{"formula": "hydroxylated α-cristobalite SiO2(101) with 4.9 single silanols per nm²", "case": "reaction O-InEt2* + O3 → O-InEt(OOOEt)* (oxidant's insertion; following O-H* + InEt3 → O-InEt2* + C2H6; the grafted In is bonded to one O and one OH of the surface), in-plane supercell area 1.63 nm²", "xc": "ωB97M-V//r2SCAN+rVV10", "remark": "not checked against measurements; an electron probably moves on adsorption; the surface has already gained unpaired spins", "adsorption energy before reaction (negative if bound) [eV]": -0.97}